Computed values

r²SCAN+rVV10 predicts that the etch step (*O)3SiF + HF(g) + HF(g) → (*O)2SiF2 + *OH + HF(g) (HF breaking the Si-O back bond, with a second HF as the proton's relay) on SiO2(101) (α-cristobalite, 4.9 F/nm²) (1.63 nm² cell) has a highest occupied level of the slab (before the step, relative to vacuum) of -9.39 eV, a lowest unoccupied level of the slab (before the step, relative to vacuum) of -2.33 eV and a change in the cell's outward dipole (at the transition state, from the surface before the step) of 0.01 e Å. r²SCAN+rVV10 predicts that (2×1) Si(100) with H on every dimer atom, one each, after 3.4 nm⁻² of the H is displaced by Cl (1.18 nm² cell) (remark: this method missed its lab check on level shifts) has a highest occupied level of the slab (relative to vacuum) of -5.89 eV and a lowest unoccupied level of the slab (relative to vacuum) of -4.50 eV. HSE06//r²SCAN+rVV10 gives hydroxylated m-HfO2(-111) (2.3 nm⁻² terminal OH, 2.3 nm⁻² bridging OH) with 4.6 nm⁻² adsorbed HF (1.31 nm² cell) (remark: a rebuilt layer, which a real surface needn't reach) a highest occupied level of the slab (relative to vacuum) of -7.26 eV and a lowest unoccupied level of the slab (relative to vacuum) of -1.26 eV. r²SCAN+rVV10 predicts that the etch step (*Ge)2(*GeF)GeF + HF(g) → (*Ge)(*GeF)GeF2 + *GeH (HF breaking the Ge-Ge back bond) on Ge(100)-(2×1), with one F on each dimer atom (1.28 nm² cell) (remark: its k-points omit Γ, so the gap may be too wide) has a highest occupied level of the slab (before the step, relative to vacuum) of -7.30 eV and a lowest unoccupied level of the slab (before the step, relative to vacuum) of -5.95 eV. r²SCAN+rVV10 gives initially bare wurtzite ZnO(10-10), after replacing 4.5 O per nm² by 2 Cl each (1.34 nm² cell) (remark: a rebuilt layer, which a real surface needn't reach) a highest occupied level of the slab (relative to vacuum) of -6.52 eV and a lowest unoccupied level of the slab (relative to vacuum) of -5.22 eV. r²SCAN+rVV10 predicts that a full inhibitor layer of (tert-butyl)(dimethylamino)dimethylsilane (bound by SiMe2(tBu)(NMe2) + H* → SiC6H15* + C2H7N) on amorphous Al2O3 surface bearing 7.2 OH groups per nm² (1.11 nm² cell, 1.8 molecules per nm²) (remark: one patch of a glass that a learned potential made; the slab has a lower form; this layer may not form) has a highest occupied level of the slab (relative to vacuum) of -6.03 eV and a lowest unoccupied level of the slab (relative to vacuum) of -2.18 eV. r²SCAN+rVV10 gives the etch step (*N)2(*NH)SiF + HF(g) + H2O(g) → (*N)2SiF2···*NH2 + H2O(g) (HF adding across the Si-N back bond (to *NH), with H2O as the proton's relay) on (0001) surface of β-Si3N4 terminated by OH (6.0 nm⁻²) and NH (6.0 nm⁻²) (1.50 nm² cell) (remark: one edge is a state of the slab's back; the surface is metastable, as it has a lower form) a highest occupied level of the slab (before the step, relative to vacuum) of -6.56 eV, a lowest unoccupied level of the slab (before the step, relative to vacuum) of -1.94 eV and a highest occupied level of the slab (after the step, with any gaseous product gone, relative to vacuum) of -6.41 eV.